rev-vdW-DF2 predicts that the C2 adsorbate on the Co/Si-terminated CoSi(100) slab with a pre-existing Si adlayer of 13.7 atoms nm⁻² (1.17 nm² cell) (remark: the surface itself rearranges; the layer rearranges into a higher form than its reference, and a lower one may exist) has a q_ads (Bader) of -2.77 e, an adsorption-induced work function shift Δφ of 0.02 eV and a top harmonic vibrational frequency of the adsorbed species of 1234 cm^-1. B2GP-PLYP-D3(BJ)//ωB97X-D3(BJ) gives the gas-phase DEA channel FeH(CO)4 + e⁻ → FeH(CO)3⁻ + CO (remark: not checked against measurements; the double hybrid and the other functionals disagree; a ground state's spin is unsure; spin-contaminated) a thermochemical threshold E_th(0 K) of 1.24 eV. r2SCAN+rVV10 gives TiO2 (rutile phase, 8-f.u. supercell, 1 Ti replaced with Te) (stress-free, space group Cm) (remark: not checked against measurements) an oxygen character of the valence-band-edge states of 0.58, a tellurium character of the valence-band-edge states of 0.22, a titanium character of the valence-band-edge states of 0.20 and a proportion of the conduction band edge derived from titanium states of 0.96. ωB97M-V//ωB97X-D3(BJ) predicts that gaseous SeHCl (name: chlorohydridoselenium) has a cation relaxation energy (E_relaxed − E_neutral geometry) of -0.09 eV and an energy change on structural relaxation of the anion after vertical electron attachment of -1.35 eV. RPBE + transition-state theory with r2SCAN vibrations gives orthorhombic palladium monosilicide (Pnma) (0.2 at.% excess Pd) (remark: the same calculation in r2SCAN missed its lab check on diffusion in compounds; a lower path may exist) a diffusion activation energy Q of Pd in the c direction at 300 °C (net atomic transport, not tracer) of 1.23 eV, a log₁₀ of the c-axis Pd diffusivity for net mass transport (not the tracer diffusivity) in cm²/s at 100 °C of -22.6, a log₁₀ of the c-axis Pd diffusivity for net mass transport (not the tracer diffusivity) in cm²/s at 300 °C of -16.8 and a log₁₀ of the c-axis Pd diffusivity for net mass transport (not the tracer diffusivity) in cm²/s at 400 °C of -15.2. HISS predicts that an N vacancy near the interface of Al2O3 on Al0.25Ga0.75N(0001) (6.1 Å into the Al0.25Ga0.75N from interface 2, the N face, (000-1), of Al0.25Ga0.75N against Al2O3, at a site bonded to 1 Al + 3 Ga) (remark: one site in one model; a metastable level in HSE06; the same calculation in HSE06 missed its lab check) has a thermodynamic charge-state transition energy (+3/+2) from the valence band top of Al0.25Ga0.75N of 1.01 eV and a thermodynamic charge-state transition energy (+2/+1) from the valence band top of Al0.25Ga0.75N of 0.97 eV. RPBE gives Ti at the fcc Cu Σ27(115)[1-10] symmetric tilt grain boundary (one solute atom per 1.00 nm²) (remark: only its sign in r2SCAN was checked against measurements) a Rice-Wang change in work of separation per solute atom, solute at its most stable site on either fracture surface (negative if embrittling) of 0.15 eV. optB88-vdW//rev-vdW-DF2 gives an adlayer of OH on Ni(111) (0.85 nm² cell) (remark: not checked against measurements; at best metastable in rev-vdW-DF2) an integral formation energy per adsorbate at 14.2 nm⁻², H2O(g)/H2(g) references of 0.06 eV and an integral formation energy per adsorbate at 15.3 nm⁻², H2O(g)/H2(g) references of 0.18 eV. transition-state theory on optB88-vdW//r2SCAN+rVV10 predicts that the reaction SiMe3(NMe2) → SiMe3* + NMe2* (SiMe3(NMe2) = (dimethylamino)trimethylsilane) on a-HfO2 surface covered with fluorine at 6.7 atoms/nm² (1.19 nm² cell, gas at 10 Pa) (remark: r2SCAN+rVV10 missed its lab check on sticking probabilities; a lower path may exist; one patch of a glass that a learned potential made; the slab has a lower form; with estimated vibrations) has an Arrhenius activation energy at 250 °C, relative to the adsorbed state of 1.50 eV, a base-10 logarithm of the unimolecular rate constant from the adsorbed state in s⁻¹ at 250 °C of -2.0, a decadic logarithm of the reverse reaction rate constant, k in s⁻¹, at 250 °C of 1.4 and a log10 of the forward rate per site in s⁻¹ at 250 °C, ignoring the reverse reaction of -3.3. rev-vdW-DF2//r2SCAN+rVV10 predicts that the etch step *ReO + *O → ReO2(g) (the Re is an adatom, and takes O from the terrace) on Re(0001) with 1.0×10¹⁴ O/cm² on its terrace (1.05 nm² cell) (remark: not checked against measurements) has a ΔE to the adsorbed final state, prior to desorption of 0.31 eV and a ΔE_rxn with the product adsorbed in its lowest-energy form found of -0.20 eV. r2SCAN predicts that an O vacancy near the interface of amorphous HfO2 on amorphous InGa3Zn2O8 (1.0 Å into the amorphous HfO2 from interface 1) (remark: one site in one model; shallow levels aren't counted; includes a wider rearrangement of the stack; a lower structure may be missing) has a charge state stable throughout the band gap of amorphous InGa3Zn2O8 of 2 e. rev-vdW-DF2//r2SCAN+rVV10 predicts that the reaction Al* + F* + SiCl4(g) → AlCl* + SiFCl3(g) at a top Al atom (originally bonded to 5 F) on amorphous AlF3 (1.39 nm² cell) (remark: not checked against measurements; one site of one small amorphous model) has a ligand uptake energy (negative = exothermic) of -0.16 eV. HSE06 gives Cl on N's site in wurtzite AlN (P63mc) (in its lowest form at each charge) (remark: not checked against measurements) a CTL (+2/+1) referenced to the valence band edge, cell volume changed hydrostatically by -1.5% of 4.727 eV, a CTL (+2/+1) referenced to the valence band edge, cell volume changed hydrostatically by +1.5% of 4.642 eV, a defect level E(+2/+1) − E_v, (001) biaxial strain of -2% of 4.837 eV, a defect level E(+2/+1) − E_v, (001) biaxial strain of +2% of 4.490 eV, a Fermi level above E_V at which the stable charge state changes between +2 and +1, for the lowest-energy defect orientation at -1% strain under uniaxial stress along [100] of 4.705 eV and a Fermi level above E_V at which the stable charge state changes between +2 and +1, for the lowest-energy defect orientation at +1% strain under uniaxial stress along [100] of 4.644 eV. PBEsol gives the Al3Sc(211) surface Al vacancy (L12, Al/Sc-terminated) (ideal cut, lowest-energy termination) (remark: the same calculation in r2SCAN missed its lab check on pure metals' adatoms; a lower path may exist) a migration barrier perpendicular to [01-1] of 2.45 eV and an activation energy for diffusion perpendicular to [01-1] (formation + migration), stoichiometric crystal at 300 °C of 3.13 eV. rev-vdW-DF2 gives an adlayer of SiH on Ir(111) (1.03 nm² cell) a work function at a coverage of 7.8 per nm² of 4.08 eV, a layer-averaged Bader charge of the adsorbates at a surface density of 7.8 nm⁻² of 1.11 e, a work function at a coverage of 9.7 per nm² of 3.84 eV, a layer-averaged Bader charge of the adsorbates at a surface density of 9.7 nm⁻² of 1.08 e, a work function at a coverage of 10.7 per nm² of 3.76 eV and a layer-averaged Bader charge of the adsorbates at a surface density of 10.7 nm⁻² of 1.03 e. RPBE predicts that a single Ta adatom on TiN(111), with a full layer of O in the places of the next N (remark: the same calculation in r2SCAN+rVV10 missed its lab check on barriers; an idealized termination) has a hopping barrier along the easiest diffusion direction of 1.022 eV.